Simulation summary

Task: estimate the ωB97M-V/SMD//B3LYP-D4 result for the aqueous cleavage of the Si-Si bond of SiH2(OH)-SiH3 (a cluster model of silicon) by water (helped by NH3) (3 further explicit waters, etchant at 1 mol/L, associative path) (remark: this method missed its lab check).
Answer: G(reactant complex) − G(separated reactants) at 25 °C 21.8 kJ/mol, G_rel of the Si–O bond-forming, H-transfer transition state TS1 (25 °C, zero at separated reactants) 49.0 kJ/mol, relative Gibbs energy of intermediate 1 (adduct, 25 °C, separated reactants = 0) 43.1 kJ/mol, Gibbs energy change from the separated reactants to transition state 2 (Si–Si bond scission) at 25 °C 53.4 kJ/mol, relative free energy of the bond-cleaved second intermediate bearing a new group on its center (25 °C, sum of isolated reactants set to zero) 27.8 kJ/mol and free energy of the H-transfer transition state TS3 relative to the isolated reactants at 25 °C 31.5 kJ/mol

Q: What does PBE0-D3(BJ)/SMD//B3LYP-D4 give for the aqueous oxidation of the Si-H bond of Si(SiH3)2F-H (a cluster model of silicon) by H2O2 with F⁻ (3 further explicit waters, etchant at 1 mol/L, its parts already together, multistep oxidation) (remark: this method missed its lab check)?
A: The G(reactant complex) − G(separated reactants) at 25 °C is 18.8 kJ/mol, the G(adduct intermediate) − G(separated reactants) at 25 °C is 19.8 kJ/mol, the Gibbs free energy of TS2 (H–O formation, Si–H and O–O cleavage, H transfer) relative to the separated reactants at 25 °C is 62.5 kJ/mol and the Gibbs free energy of the product complex relative to the separated reactants at 25 °C is -430.3 kJ/mol.

Q: What does ωB97M-V/C-PCM//B3LYP-D4 give for HF2⁻-induced rupture of the Ge–Ge bond in the model germanium cluster Ge(GeH3)3-GeH3 in water with NH4⁺ present (extra explicit H2O: 3, etchant: 1 mol/L, preassociated, pathway: direct, no adduct) (remark: this method missed its lab check)?
A: The G(reactant complex) − G(separated reactants) at 25 °C is 52.2 kJ/mol, the Gibbs free energy of the TS relative to separated reactants, Ge-F formation with Ge-Ge cleavage and H transfer, at 25 °C is 177.2 kJ/mol and the Gibbs free energy of the product complex relative to the separated reactants at 25 °C is 85.6 kJ/mol.

Task: estimate the r²SCAN-D4/SMD//B3LYP-D4 result for the aqueous oxidation of the Ge-Ge bond of Ge(GeH3)2(OH)-GeH3 (a cluster model of germanium) by peracetic acid with HF (3 further explicit waters, etchant at 1 mol/L, its parts already together, multistep oxidation) (remark: this method missed its lab check).
Answer: G(reactant complex) − G(separated reactants) at 25 °C 10.2 kJ/mol, G(adduct intermediate) − G(separated reactants) at 25 °C 24.0 kJ/mol, ΔG_TS2 relative to the separated reactants, 2 Ge-O bond formations with Ge-Ge and O-O scission, 25 °C 62.8 kJ/mol and Gibbs free energy of the product complex relative to the separated reactants at 25 °C -352.2 kJ/mol

Q: What does ωB97M-V/C-PCM//B3LYP-D4 give for the two-HF pathway for Si–N cleavage of the silicon nitride model cluster Si(NH2)(OH)2-N(SiH3)2 in water (3 additional explicit water molecules, 1 M preassociated etchant, associative pathway) (remark: this method missed its lab check)?
A: The G(reactant complex) − G(separated reactants) at 25 °C is -5.0 kJ/mol, the Gibbs energy of activation Δ‡G for TS1 measured from the isolated reactants (formation of the Si-F bond, 25 °C) is 15.4 kJ/mol, the relative Gibbs energy of intermediate 1 (adduct, 25 °C, separated reactants = 0) is -21.1 kJ/mol, the G(TS2) − G(separated reactants) for the Si–F bond-forming and H-transfer step at 25 °C is 9.6 kJ/mol, the Gibbs free energy of the second intermediate (adduct) relative to the separated reactants at 25 °C is -5.4 kJ/mol and the Gibbs free energy of TS3 (2 H transfers) relative to the separated reactants at 25 °C is -0.5 kJ/mol.

Q: What does ωB97M-V/SMD//B3LYP-D4 give for the oxidative reaction of H2O2 with the Ge–H bond of Ge(GeH3)(SiH3)2–H (a molecular model of SiGe) in aqueous medium (extra explicit H2O: 3, etchant: 1 mol/L, mechanism: one-step oxidation) (remark: this method missed its lab check)?
A: The G(reactant complex) − G(separated reactants) at 25 °C is 27.5 kJ/mol and the Gibbs free energy of the product complex relative to the separated reactants at 25 °C is -326.6 kJ/mol.

Task: estimate the r²SCAN-D4/SMD//B3LYP-D4 result for Si–C bond breaking by HF2⁻ ions in aqueous solution for SiF3–CH2OH, a cluster model of an unexposed or plasma-treated low-k dielectric film (extra explicit waters: 3, etchant: 1 M, mechanism: associative) (remark: this method missed its lab check).
Answer: G(reactant complex) − G(separated reactants) at 25 °C 19.6 kJ/mol, relative Gibbs energy of intermediate 1 (adduct, 25 °C, separated reactants = 0) -28.7 kJ/mol, G(TS2) − G(separated reactants) for the Si–F bond-forming and H-transfer step at 25 °C -5.9 kJ/mol, Gibbs free energy of the second intermediate (adduct) relative to the separated reactants at 25 °C -17.3 kJ/mol, TS3 Gibbs energy relative to the separated reactants at 25 °C (Si-C breaks, H transfers) 66.0 kJ/mol and Gibbs free energy of the product complex relative to the separated reactants at 25 °C -135.7 kJ/mol

Task: estimate the PBE0-D3(BJ)/SMD//B3LYP-D4 result for the aqueous-phase oxidation of GeH(SiH3)(OH)-SiH3 (a model cluster for SiGe) with H2SO5 at the Ge-Si bond (3 additional explicit water molecules, 1 M preassociated etchant, single-step oxidation) (remark: this method missed its lab check).
Answer: G(reactant complex) − G(separated reactants) at 25 °C 8.4 kJ/mol, Gibbs free energy of activation from the separated reactants, Ge–O and Si–O forming, Ge–Si and O–O breaking, 3 H transferred, T = 25 °C 73.2 kJ/mol and Gibbs free energy of the product complex relative to the separated reactants at 25 °C -435.3 kJ/mol

Task: estimate the LC-ωPBE-D3(BJ)/SMD//B3LYP-D4 result for Si(OH)3–OSiH3 + H3O⁺(aq) (Si–O acid hydrolysis, SiO2 cluster model) (extra explicit waters: 6, etchant: 1 M, mechanism: associative) (remark: this method missed its lab check; probably too high, as the hydronium must stay beside the bond).
Answer: G(reactant complex) − G(separated reactants) at 25 °C 22.1 kJ/mol, Gibbs energy of activation Δ‡G for TS1 measured from the isolated reactants (formation of the Si-O bond, 25 °C) 65.1 kJ/mol, G(adduct intermediate) − G(separated reactants) at 25 °C 59.2 kJ/mol, Gibbs free energy of TS2 (Si–O bond cleavage with 2 H transfers) relative to the separated reactants at 25 °C 72.3 kJ/mol and Gibbs free energy of the product complex relative to the separated reactants at 25 °C 39.6 kJ/mol

Q: What does ωB97M-V/C-PCM//B3LYP-D4 give for the aqueous cleavage of the Si-N bond of SiCl(OH)2-NHSiH3 (a cluster model of nitride with leftover Cl) by F⁻ with NH4⁺ (3 additional explicit water molecules, 1 M preassociated etchant, associative pathway) (remark: this method missed its lab check)?
A: The G(reactant complex) − G(separated reactants) at 25 °C is 5.8 kJ/mol, the Gibbs energy of activation Δ‡G for TS1 measured from the isolated reactants (formation of the Si-F bond, 25 °C) is 27.4 kJ/mol, the relative Gibbs energy of intermediate 1 (adduct, 25 °C, separated reactants = 0) is -18.9 kJ/mol, the G_rel of the 2nd TS (H transfer, 25 °C, reference: reactants at infinite separation) is 46.5 kJ/mol, the Gibbs free energy of the second intermediate (adduct) relative to the separated reactants at 25 °C is 7.1 kJ/mol and the free energy of the H-transfer transition state TS3 relative to the isolated reactants at 25 °C is 15.3 kJ/mol.

Task: estimate the DLPNO-CCSD(T)/CBS//B3LYP-D4 plus ωB97M-V/SMD solvation result for the aqueous-phase Si-H cleavage reaction between HF and the SiH(SiH3)(OH)-H cluster representing silicon (extra explicit waters: 3, etchant: 1 M, mechanism: associative) (remark: this method missed its lab check).
Answer: G(reactant complex) − G(separated reactants) at 25 °C 23.9 kJ/mol, G(adduct intermediate) − G(separated reactants) at 25 °C 69.5 kJ/mol, G(TS2) − G(separated reactants) for the Si–H bond-breaking and H-transfer step at 25 °C 73.2 kJ/mol and Gibbs free energy of the product complex relative to the separated reactants at 25 °C -73.9 kJ/mol

Task: estimate the PBE0-D3(BJ)/SMD//B3LYP-D4 result for the aqueous-phase oxidation of Cd(OH)(H2O)2-TeH (a model cluster for CdTe) with Br2 at the Cd-Te bond (3 additional explicit water molecules, 1 M etchant, stepwise oxidation) (remark: this method missed its lab check; a structure keeps a stray imaginary mode; includes the metal's uptake of water; the metal may hold too few waters).
Answer: G(reactant complex) − G(separated reactants) at 25 °C -2.4 kJ/mol, Gibbs energy of I1 relative to the free reactants, with the bond whole and no new non-water group on the metal, at 25 °C -105.2 kJ/mol, G(INT2) − G(separated reactants), bond intact, oxidant split, no new ligand other than H2O on the metal, 25 °C -122.6 kJ/mol, Gibbs energy of the third intermediate relative to the separated reactants (with the bond whole and no new group other than water on the metal after the oxidant has split, 25 °C) -173.0 kJ/mol and Gibbs free energy of the product complex relative to the separated reactants at 25 °C -199.3 kJ/mol

Q: What does PBE0-D3(BJ)/SMD//B3LYP-D4 give for the Si-N cleavage reaction in silicon nitride wet etching by aqueous OH⁻ (model cluster Si(NH2)2(OH)-NHSiH3) (extra explicit waters: 6, etchant: 1 M, mechanism: associative) (remark: this method missed its lab check)?
A: The G(reactant complex) − G(separated reactants) at 25 °C is -8.5 kJ/mol, the G_rel of the Si–O bond-forming, H-transfer transition state TS1 (25 °C, zero at separated reactants) is 52.8 kJ/mol, the relative Gibbs energy of intermediate 1 (adduct, 25 °C, separated reactants = 0) is 15.2 kJ/mol, the G_rel of the 2nd TS (H transfer, 25 °C, reference: reactants at infinite separation) is 31.7 kJ/mol, the Gibbs free energy of the second intermediate (adduct) relative to the separated reactants at 25 °C is -0.4 kJ/mol and the Int3 adduct free energy vs. free reactants (25 °C) is -6.6 kJ/mol.

Task: estimate the LC-ωPBE-D3(BJ)/SMD//B3LYP-D4 result for the aqueous cleavage of the Si-Si bond of SiH(OSiH3)2-SiH3 (a cluster model of silicon's native oxide) by water (helped by NH3) (extra explicit waters: 3, etchant: 1 M, mechanism: associative) (remark: this method missed its lab check).
Answer: G(reactant complex) − G(separated reactants) at 25 °C 33.6 kJ/mol, G_rel of the Si–O bond-forming, H-transfer transition state TS1 (25 °C, zero at separated reactants) 48.0 kJ/mol, relative Gibbs energy of intermediate 1 (adduct, 25 °C, separated reactants = 0) 30.6 kJ/mol, Gibbs energy change from the separated reactants to transition state 2 (Si–Si bond scission) at 25 °C 61.5 kJ/mol, relative free energy of the bond-cleaved second intermediate bearing a new group on its center (25 °C, sum of isolated reactants set to zero) 32.2 kJ/mol and Gibbs free energy of the product complex relative to the separated reactants at 25 °C -94.5 kJ/mol

Q: What does r²SCAN-D4/SMD//B3LYP-D4 give for aqueous Al-N scission with HF as the etching species (Al(OH)F(H2O)-NHAl(OH)2(H2O) cluster for AlN) (3 additional explicit water molecules, 1 M etchant, pathway in which the metal first binds the incoming group) (remark: this method missed its lab check; includes the metal's uptake of water; the metal may hold too few waters; forms with a further bridge, which can be much lower, were left out)?
A: The G(reactant complex) − G(separated reactants) at 25 °C is -38.3 kJ/mol, the Gibbs energy of activation Δ‡G for TS1 measured from the isolated reactants (formation of the Al-F bond, 25 °C) is -0.5 kJ/mol, the intermediate free energy referenced to the free reactants (bond not yet broken, entering group other than water bonded to the metal, 25 °C) is -59.2 kJ/mol, the Gibbs energy of the Al–N cleavage transition state (TS2) at 25 °C measured from the reactants at infinite separation is -9.0 kJ/mol and the Gibbs free energy of the product complex relative to the separated reactants at 25 °C is -99.3 kJ/mol.

Q: What does LC-ωPBE-D3(BJ)/SMD//B3LYP-D4 give for the scission by HF(aq) with HCl(aq) of the Si–N bond in the Si(NHSiH3)2(NH2)-NHSiH3 cluster model of SiN_x (3 additional explicit water molecules, 1 M preassociated etchant, associative pathway) (remark: this method missed its lab check)?
A: The G(reactant complex) − G(separated reactants) at 25 °C is -34.7 kJ/mol, the G_rel of the Si–F bond-forming, H-transfer transition state TS1 (25 °C, zero at separated reactants) is -10.1 kJ/mol, the relative Gibbs energy of intermediate 1 (adduct, 25 °C, separated reactants = 0) is -47.4 kJ/mol, the G_rel of the 2nd TS (H transfer, 25 °C, reference: reactants at infinite separation) is -44.5 kJ/mol, the Gibbs free energy of the second intermediate (adduct) relative to the separated reactants at 25 °C is -79.5 kJ/mol and the Int3 adduct free energy vs. free reactants (25 °C) is -77.3 kJ/mol.

Q: What does ωB97M-V/SMD//B3LYP-D4 give for the aqueous cleavage of the Si-C bond of SiF3-CH2Cl (a cluster model of a low-k film, as made or after a plasma) by HF2⁻ (3 further explicit waters, etchant at 1 mol/L, associative path) (remark: this method missed its lab check)?
A: The G(reactant complex) − G(separated reactants) at 25 °C is 26.7 kJ/mol, the relative Gibbs energy of intermediate 1 (adduct, 25 °C, separated reactants = 0) is -16.1 kJ/mol, the G(TS2) − G(separated reactants) for the Si–F bond-forming and H-transfer step at 25 °C is 1.7 kJ/mol, the Gibbs free energy of the second intermediate (adduct) relative to the separated reactants at 25 °C is -11.4 kJ/mol, the Gibbs energy of the third transition state relative to the separated reactants (Si-C breaks and 2 H transfers, 25 °C) is 69.7 kJ/mol and the Gibbs free energy of the product complex relative to the separated reactants at 25 °C is -149.9 kJ/mol.

Q: What does LC-ωPBE-D3(BJ)/SMD//B3LYP-D4 give for the splitting of the silicon model compound Si(OH)3-SiH(SiH3)2 at the Si-Si bond by the F⁻ anion in water (extra explicit waters: 3, etchant: 1 M, mechanism: associative) (remark: this method missed its lab check)?
A: The G(reactant complex) − G(separated reactants) at 25 °C is 17.9 kJ/mol, the Gibbs energy of activation Δ‡G for TS1 measured from the isolated reactants (formation of the Si-F bond, 25 °C) is 47.8 kJ/mol, the relative Gibbs energy of intermediate 1 (adduct, 25 °C, separated reactants = 0) is 36.9 kJ/mol, the Gibbs energy change from the separated reactants to transition state 2 (Si–Si bond scission) at 25 °C is 51.3 kJ/mol, the relative free energy of the bond-cleaved second intermediate bearing a new group on its center (25 °C, sum of isolated reactants set to zero) is 25.6 kJ/mol and the free energy of the H-transfer transition state TS3 relative to the isolated reactants at 25 °C is 36.3 kJ/mol.

Q: What does ωB97M-V/C-PCM//B3LYP-D4 give for the aqueous cleavage of the Al-N bond of Al(OH)F(H2O)-NHAl(OH)2(H2O) (a cluster model of AlN) by F⁻ (3 further explicit waters, etchant at 1 mol/L, a path on which the metal first binds the new group) (remark: this method missed its lab check; includes the metal's uptake of water; the metal may hold too few waters; forms with a further bridge, which can be much lower, were left out)?
A: The G(reactant complex) − G(separated reactants) at 25 °C is -17.0 kJ/mol, the G_rel of the Al–F bond-forming, H-transfer transition state TS1 (25 °C, zero at separated reactants) is -2.6 kJ/mol, the intermediate free energy referenced to the free reactants (bond not yet broken, entering group other than water bonded to the metal, 25 °C) is -42.5 kJ/mol, the Gibbs energy of the Al–N cleavage transition state (TS2) at 25 °C measured from the reactants at infinite separation is -6.5 kJ/mol and the Gibbs free energy of the product complex relative to the separated reactants at 25 °C is -86.0 kJ/mol.

Q: What does LC-ωPBE-D3(BJ)/SMD//B3LYP-D4 give for the cleavage of the Si–N bond of the silicon nitride cluster model SiF3-NHSi(NH2)3 by H3PO4 in aqueous solution (extra explicit waters: 3, etchant: 1 M, mechanism: associative) (remark: this method missed its lab check)?
A: The G(reactant complex) − G(separated reactants) at 25 °C is -7.2 kJ/mol, the Gibbs energy of activation Δ‡G for TS1 measured from the isolated reactants (formation of the Si-O bond, 25 °C) is 7.9 kJ/mol, the relative Gibbs energy of intermediate 1 (adduct, 25 °C, separated reactants = 0) is -44.9 kJ/mol, the ΔG‡ of TS2 (2 H transfers) measured from the separated reactants at 25 °C is -8.2 kJ/mol, the Gibbs free energy of the second intermediate (adduct) relative to the separated reactants at 25 °C is -39.5 kJ/mol and the TS3 free energy vs. free reactants (Si-N bond rupture, 25 °C) is -18.9 kJ/mol.

Q: What does ωB97M-V/SMD//B3LYP-D4 give for the aqueous oxidation of the Si-H bond of Si(SiH3)3-H (a cluster model of silicon) by HO2⁻ (2 further explicit waters, etchant at 1 mol/L, multistep oxidation) (remark: this method missed its lab check)?
A: The G(reactant complex) − G(separated reactants) at 25 °C is 28.6 kJ/mol, the Gibbs energy of activation Δ‡G for TS1 measured from the isolated reactants (formation of the Si-O bond, 25 °C) is 33.4 kJ/mol, the G(adduct intermediate) − G(separated reactants) at 25 °C is 28.4 kJ/mol and the Gibbs free energy of the product complex relative to the separated reactants at 25 °C is -403.2 kJ/mol.

Task: estimate the PBE0-D3(BJ)/SMD//B3LYP-D4 result for the aqueous cleavage of the Ge-Si bond of Ge(OH)-Si at a corner of a ten-atom cage cut from silicon and capped with H, as on a (111) face, with Si elsewhere (a cluster model of SiGe) by water (in neat water with 3 additional explicit waters, direct route without adduct formation) (remark: this method missed its lab check).
Answer: G(reactant complex) − G(separated reactants) at 25 °C 8.6 kJ/mol, Gibbs energy at 25 °C of the activated complex (forming Ge···O, breaking Ge···Si, transfer of H) minus that of the isolated reactants 147.1 kJ/mol and Gibbs free energy of the product complex relative to the separated reactants at 25 °C 32.9 kJ/mol

Task: estimate the ωB97M-V/SMD//B3LYP-D4 result for the aqueous cleavage of the Si-N bond of Si(CH3)(NH2)2-NHSiH3 (a cluster model of SiCN) by two HF (3 further explicit waters, etchant at 1 mol/L, its parts already together, associative path) (remark: this method missed its lab check).
Answer: G(reactant complex) − G(separated reactants) at 25 °C -0.5 kJ/mol, relative Gibbs energy of intermediate 1 (adduct, 25 °C, separated reactants = 0) -38.1 kJ/mol, Gibbs free energy of the second intermediate (adduct) relative to the separated reactants at 25 °C -71.3 kJ/mol, G(TS3, Si-F forming) − G(separated reactants) at 25 °C -53.3 kJ/mol, Int3 adduct free energy vs. free reactants (25 °C) -87.1 kJ/mol and ΔG‡ of TS4 (H transfer) measured from the separated reactants at 25 °C -54.9 kJ/mol

Q: What does LC-ωPBE-D3(BJ)/SMD//B3LYP-D4 give for the cleavage by H3PO4 in water of the Si-O bond linking Si(CH2CH2CF3)(CH3)2 and OSiH3 in a cluster model of a silylated oxide or low-k film (3 additional explicit water molecules, 1 M etchant, direct pathway without adduct formation) (remark: this method missed its lab check)?
A: The G(reactant complex) − G(separated reactants) at 25 °C is 22.7 kJ/mol, the free-energy barrier from the separated reactants for forming one Si–O bond and cleaving another Si–O bond with 3 hydrogen transfers at 25 °C is 104.4 kJ/mol and the Gibbs free energy of the product complex relative to the separated reactants at 25 °C is 17.7 kJ/mol.